| compound | case | theory | remark | transition-state level, with the zero of energy at the separated reactants [eV] | ΔE‡ (from the adsorbed state) [eV] |
|---|---|---|---|---|---|
| a-SiO2 (4.1 OH/nm²) | reaction [C2H3O2]* + CoCp2 → C5H5* + [C2H3O2]Co(C5H5) (CoCp2 = bis(cyclopentadienyl)cobalt) at a full inhibitor layer of acetic acid (bound by AcOH + OH* → C2H3O2* + H2O; 3.4 per nm²), less one molecule per cell,, 1.45 nm² cell | rev-vdW-DF2//r2SCAN+rVV10 | not checked against measurements; a higher saddle may lie on the way; from a constrained structure, not a true saddle; one patch of a glass that a learned potential made; the slab has a lower form | 1.53 | 2.10 |